We ran rev-vdW-DF2//r2SCAN+rVV10 on the reaction O-[C3H9Si]* + Ru(EtCp)2 → O-Ru(EtCp)* + [C3H9Si]EtCp (Ru(EtCp)2 = bis(ethylcyclopentadienyl)ruthenium) at a full inhibitor layer of (dimethylamino)trimethylsilane (bound by SiMe3(NMe2) + H* → SiC3H9* + C2H7N; 3.1 per nm²), less one molecule per cell, on hydroxylated monoclinic HfO2(-111) slab with a terminal OH density of 2.3 nm⁻² and a bridging OH density of 2.3 nm⁻² (1.31 nm² of surface per supercell) (remark: not checked against measurements; from a constrained structure, not a true saddle; the reference layer relaxed to a lower form) and found that its TS energy relative to separated reactants is 3.92 eV and its activation energy E_a referenced to the adsorbed state is 4.35 eV.

We ran transition-state theory on HSE06-D3(BJ)//r2SCAN+rVV10 on tricarbonyl(trimethylenemethane)ruthenium adsorbed on a full inhibitor layer of (dimethylamino)dimethyl(3,3,3-trifluoropropyl)silane (bound by SiMe2(C2H4CF3)(NMe2) + H* → SiC5H10F3* + C2H7N; 2.1 per nm²), less one molecule per cell, on amorphous SiO2 with 4.1 OH per nm² (1.45 nm² cell) (remark: not checked against measurements; one patch of a glass that a learned potential made; the slab has a lower form; with estimated vibrations) and found that its k_B T² d ln k_des/dT for molecular desorption at 250 °C is 0.63 eV, its log10 k_des (k_des in s⁻¹) for desorption of the intact molecule at 150 °C is 10.0, its log10 k_des (k_des in s⁻¹) for desorption of the intact molecule at 250 °C is 11.5 and its log10 k_des (k_des in s⁻¹) for desorption of the intact molecule at 350 °C is 12.4.

When SiH3(NSi2H6) adsorbed on a full inhibitor layer of aniline (bound by aniline → C6H6N* + ½ H2; 5.4 per nm²), less one molecule per cell, on clean (111) facet of Cu (1.48 nm² of surface per supercell) is calculated with optB88-vdW//r2SCAN+rVV10 (remark: not checked against measurements), the E_ads of the molecule (negative = bound) is -0.51 eV.

When the reaction MoCl5 → MoCl5* (between the inhibitors) at a full inhibitor layer of FC6H4NH2 (bound by FC6H4NH2 → C6H5NF* + ½ H2; 2.7 per nm²) on clean (110) facet of W (lateral cell area 1.48 nm², under 10 Pa of gas) is calculated with transition-state theory on rev-vdW-DF2//r2SCAN+rVV10 (remark: not checked against measurements; each molecule is taken to wait as the bound ion; from a constrained structure, not a true saddle; the inhibitors move aside, over an unknown barrier; the top may be a constrained point on the way into the layer; with estimated vibrations), the log10 of the reactive sticking probability at 400 °C is -8.9.

When the reaction 2 PC4H10O3* → PC4H10O2* + PC4H9O3* + HO* at a full inhibitor layer of butylphosphonic acid (bound by BuPO3H2 → PC4H10O3* + ½ H2; 5.6 per nm²) on bare (100) face of TiN (1.78 nm² of surface per supercell) is calculated with r2SCAN+rVV10 (remark: this method missed its lab check on layers' densities and losses), the activation energy is 2.75 eV.

When HfCl4 adsorbed on a full inhibitor layer of (dimethylamino)trimethylsilane (bound by SiMe3(NMe2) → SiC5H14N* + ½ H2; 2.2 per nm²), less one molecule per cell, on clean (10-10) facet of Ru (0.92 nm² of surface per supercell) is calculated with transition-state theory on optB88-vdW//r2SCAN+rVV10 (remark: not checked against measurements; its electronic state is in doubt; r2SCAN+rVV10's magnetism here may be an artefact; with estimated vibrations), the k_B T² d ln k_des/dT for molecular desorption at 250 °C is 3.11 eV, the log10 k_des (k_des in s⁻¹) for desorption of the intact molecule at 150 °C is -19.2, the log10 k_des (k_des in s⁻¹) for desorption of the intact molecule at 250 °C is -12.1 and the log10 k_des (k_des in s⁻¹) for desorption of the intact molecule at 350 °C is -7.3.